First-principles data

DFT-r2SCAN gives Fe1 Ir1 Ti2 (space group P4/mmm) an E<sub>f</sub> of -0.6 eV atom⁻¹.
DFT-r2SCAN predicts that Ag1 Ca1 Sn1 (space group Imm2) has an E<sub>f</sub> of -0.6 eV atom⁻¹.
DFT-r2SCAN gives bcc Sn (space group Im-3m) an E<sub>f</sub> of 0.2 eV atom⁻¹. Measurements on Sn (grey, Fd-3m) find a formation enthalpy of -2.1 kJ/mol (relative to white Sn).
DFT-r2SCAN gives Cu2 Si2 Tm1 (space group I4/mmm) an E<sub>f</sub> of -0.6 eV atom⁻¹.
DFT-r2SCAN predicts that CaCo2B2 (space group Fddd) has an E<sub>f</sub> of -0.3 eV atom⁻¹.
DFT-r2SCAN gives V9GaGe2 (space group Pmmm) an E<sub>f</sub> of -0.3 eV atom⁻¹.
DFT-r2SCAN gives Al1 V4 Zn1 (space group P4/mmm) an E<sub>f</sub> of -0.1 eV atom⁻¹.
r2SCAN+U predicts that Cr1 Na3 O8 P2 (space group C2/m) has an E<sub>f</sub> of -2.5 eV atom⁻¹.
DFT-r2SCAN gives Be1 F6 Gd1 Tl1 (space group P2<sub>1</sub>/m) an E<sub>f</sub> of -3.6 eV atom⁻¹.
DFT-r2SCAN gives Er3 Ni1 Si3 (space group C2/m) an E<sub>f</sub> of -0.9 eV atom⁻¹.
DFT-r2SCAN gives In1 La1 Pd1 Zn2 (space group Imm2) an E<sub>f</sub> of -0.6 eV atom⁻¹.
DFT-r2SCAN predicts that Al2 Ti5 (space group C2/m) has an E<sub>f</sub> of -0.3 eV atom⁻¹.